Calculated properties

the reaction CoCp(CO)2* → Co(cyclo[CCHCHCHCH])(CO)2* + H* on Co/Si-terminated CoSi(100) precovered with 6.4 Cl per nm² (1.56 nm² surface supercell) was studied in optB88-vdW//rev-vdW-DF2 (remark: the same calculation in rev-vdW-DF2 missed its lab check on clean surfaces' barriers; any barrier to entering the layer is left out), where its energy of the activated complex relative to the reactant in the gas phase equals -0.51 eV.
Within RPBE//rev-vdW-DF2, the reaction NiCp(NO)* → Ni(Cp)* + NO* on Ni/Si-terminated NiSi(111) precovered with 5.2 CH3 per nm² (1.16 nm² surface supercell) (remark: the layer rearranges into a higher form than its reference, and a lower one may exist) is found to have an energy of the activated complex relative to the reactant in the gas phase of 1.73 eV and a TS energy shift, covered minus clean surface, gas-referenced of 2.75 eV.
the reaction RuCp2* → Ru(cyclo[CCHCHCHCH])(Cp)* + H* on Ru(0001) precovered with 3.8 CO per nm² (1.59 nm² cell) was studied in RPBE//rev-vdW-DF2 (remark: any barrier to entering the layer is left out), where its energy of the activated complex relative to the reactant in the gas phase equals 0.72 eV.
Within optB88-vdW//rev-vdW-DF2, the reaction SiH3N(CH3)2* → N(CH3)2* + SiH3* on Si-terminated Mo3Si(110) precovered with 3.7 N(CH3)2 per nm² (1.35 nm² surface supercell) (remark: the same calculation in rev-vdW-DF2 missed its lab check on clean surfaces' barriers; the layer rearranges into a higher form than its reference, and a lower one may exist; the search may have missed a lower arrangement of the layer; any barrier to entering the layer is left out) is found to have an energy of the activated complex relative to the reactant in the gas phase of 0.09 eV.
Within rev-vdW-DF2, the reaction HI* → H* + I* on Rh(111) precovered with 1.9 (Cp) per nm² (1.57 nm² surface supercell) (remark: this method missed its lab check on clean surfaces' barriers; any barrier to entering the layer is left out; the saddle is mainly another motion than the bond's breaking) is found to have an energy of the activated complex relative to the reactant in the gas phase of -0.58 eV.
Within r2SCAN+rVV10//rev-vdW-DF2, Al(CH3)2Cl* → Al(CH3)2* + Cl* on the Al-terminated RuAl(100) surface with 6.5 CH3/nm² preadsorbed (1.07 nm² surface supercell) (remark: the same calculation in rev-vdW-DF2 missed its lab check on clean surfaces' barriers; the saddle has no imaginary mode on a rigid slab; the layer rearranges into a higher form than its reference, and a lower one may exist) is found to have an energy of the activated complex relative to the reactant in the gas phase of 0.35 eV.
Within rev-vdW-DF2, the reaction Al(CH3)2Cl* → Al(CH3)Cl* + CH3* on Al/Ni-terminated NiAl(110) precovered with 3.0 (EtCp) per nm² (1.64 nm² surface supercell) (remark: this method missed its lab check on clean surfaces' barriers) is found to have an energy of the activated complex relative to the reactant in the gas phase of 0.60 eV.
the reaction SiH2Cl2* → SiH2Cl* + Cl* on Si-terminated PtSi(011) (axes b < a < c) precovered with 6.3 Cl per nm² (1.58 nm² cell) was studied in RPBE//rev-vdW-DF2 (remark: the barrier may be too high, as the path starts above the reactants' lowest state; the surface itself rearranges; the layer rearranges into a higher form than its reference, and a lower one may exist), where its energy of the activated complex relative to the reactant in the gas phase equals 3.51 eV.
H loss from adsorbed NH3 to give NH2* and H* on Mo(321) after preadsorption of 2.4 C5H5 per nm² (1.67 nm² surface supercell) was studied in optB88-vdW//rev-vdW-DF2 (remark: the same calculation in rev-vdW-DF2 missed its lab check on clean surfaces' barriers; the layer has a lower arrangement that the search missed; any barrier to entering the layer is left out), where its energy of the activated complex relative to the reactant in the gas phase equals 0.05 eV.
the reaction W(CH3)6* → W(CH3)5* + CH3* on Si-terminated tetragonal WSi2(112) precovered with 3.2 N(CH3)2 per nm² (1.24 nm² surface supercell) was studied in RPBE//rev-vdW-DF2, where its energy of the activated complex relative to the reactant in the gas phase equals 1.22 eV and its TS energy shift, covered minus clean surface, gas-referenced equals 0.81 eV.
the reaction Ni(CH2CHCH2)(Cp)* → Ni(CH2CHCH2)* + (Cp)* on Ni-terminated δ-Ni2Si(100) (axes b < a < c) precovered with 22.9 Ni per nm² (1.05 nm² surface supercell) was studied in RPBE//rev-vdW-DF2 (remark: the program warned about an electronic state), where its energy of the activated complex relative to the reactant in the gas phase equals -1.43 eV.
the reaction SiCl4* → SiCl3* + Cl* on Si-terminated tetragonal MoSi2(112) precovered with 8.1 CO per nm² (1.24 nm² cell) was studied in rev-vdW-DF2 (remark: this method missed its lab check on clean surfaces' barriers; the layer has a lower arrangement that the search missed; the surface itself rearranges; counts from the reactant's rearranged layer; the top may be too high, as its layer is in a higher form than the reactant's; may include a further rebuilding of the surface), where its energy of the activated complex relative to the reactant in the gas phase equals 0.60 eV and its TS energy shift, covered minus clean surface, gas-referenced equals 0.19 eV.